{"compound": "TiVRhGa(110)", "space_group": "F-43m, No. 216", "system": "4.3 Å thick layer", "method": "DFT-PBEsol", "near-Fermi-level density of states (DOS, window half-width ≈ 0.2 eV) [states/eV per atom]": 0.919, "spin polarization P close to the Fermi level [%]": 29.59, "max. atomic spin moment ms [μB]": 2.019}
{"compound": "W3MoC4", "space_group": "Imm2, No. 44", "method": "DFT-HSE06", "near-Fermi-level density of states (DOS, window half-width ≈ 0.2 eV) [states/eV per atom]": 0.116}
{"compound": "Rh4Co", "space_group": "R-3m", "system": "(11-20) surface, 5.3 Å film", "method": "DFT-r2SCAN", "near-Fermi-level density of states (DOS, window half-width ≈ 0.2 eV) [states/eV per atom]": 1.149, "spin polarization P close to the Fermi level [%]": -10.90, "max. atomic spin moment ms [μB]": 2.258}
{"compound": "V3Mo(001)", "space_group": "Cmcm, No. 63", "system": "6.4 Å thick layer", "method": "DFT (LDA)", "near-Fermi-level density of states (DOS, window half-width ≈ 0.2 eV) [states/eV per atom]": 1.298}
{"compound": "YScPd2Ga2(11-20)", "space_group": "P-3m1, No. 164", "system": "6.6 Å thick layer", "method": "DFT-PBEsol", "near-Fermi-level density of states (DOS, window half-width ≈ 0.2 eV) [states/eV per atom]": 0.946}
{"compound": "Fe5Co6Si(001)", "space_group": "Immm, No. 71", "system": "17.7 Å thick layer", "method": "DFT-HSE06", "near-Fermi-level density of states (DOS, window half-width ≈ 0.2 eV) [states/eV per atom]": 0.157, "spin polarization P close to the Fermi level [%]": 62.20, "max. atomic spin moment ms [μB]": 3.436}
{"compound": "Hf2Mn3Ge", "space_group": "P63/mmc", "system": "(10-10) surface, 12.8 Å film", "method": "HISS", "near-Fermi-level density of states (DOS, window half-width ≈ 0.2 eV) [states/eV per atom]": 0.362, "spin polarization P close to the Fermi level [%]": -35.78, "max. atomic spin moment ms [μB]": 4.251}
{"compound": "Mg3RhCu2", "space_group": "P-3m1", "system": "(10-10) surface, 11.4 Å film", "method": "DFT-PBEsol", "remark": "doubtful", "near-Fermi-level density of states (DOS, window half-width ≈ 0.2 eV) [states/eV per atom]": 0.386}
{"compound": "Fe3SnGe", "system": "(10-11)-cut slab, thickness ≈ 8 Å, indices referred to the ordered cell, Ru substituted for the outermost Fe", "method": "DFT-PBEsol", "near-Fermi-level density of states (DOS, window half-width ≈ 0.2 eV) [states/eV per atom]": 0.696, "spin polarization P close to the Fermi level [%]": 1.52, "max. atomic spin moment ms [μB]": 2.002}
{"compound": "YCuP(11-20)", "space_group": "P-6m2, No. 187", "system": "9.7 Å thick layer", "method": "HISS", "near-Fermi-level density of states (DOS, window half-width ≈ 0.2 eV) [states/eV per atom]": 0.475}
{"compound": "Sr2CaAg6", "system": "(10-10)-cut slab, thickness ≈ 7 Å, indexed as {11-20} in the underlying hexagonal cell, Cu substituted for the outermost Ag", "method": "HSEsol", "remark": "doubtful", "near-Fermi-level density of states (DOS, window half-width ≈ 0.2 eV) [states/eV per atom]": 0.240}
{"compound": "Pt3Ag5(110)", "space_group": "P4/mmm, No. 123", "system": "5.9 Å thick layer", "method": "BLYP", "near-Fermi-level density of states (DOS, window half-width ≈ 0.2 eV) [states/eV per atom]": 0.811}
{"compound": "Ba2LaAu", "space_group": "P4mm", "system": "(110) surface, 11.1 Å film", "method": "DFT-r2SCAN", "near-Fermi-level density of states (DOS, window half-width ≈ 0.2 eV) [states/eV per atom]": 1.234}
{"compound": "ZrNb3CN3(11-20)", "space_group": "P3m1, No. 156", "system": "4.6 Å thick layer", "method": "DFT-r2SCAN", "near-Fermi-level density of states (DOS, window half-width ≈ 0.2 eV) [states/eV per atom]": 0.579}
{"compound": "SrCuAs", "system": "(11-20)-cut slab, thickness ≈ 8 Å, indices referred to the ordered cell, Bi substituted for the outermost As", "method": "DFT-r2SCAN", "near-Fermi-level density of states (DOS, window half-width ≈ 0.2 eV) [states/eV per atom]": 0.281}
{"compound": "TaW(311)", "space_group": "Fd-3m, No. 227", "system": "7.7 Å thick layer", "method": "DFT-PBEsol", "near-Fermi-level density of states (DOS, window half-width ≈ 0.2 eV) [states/eV per atom]": 1.006}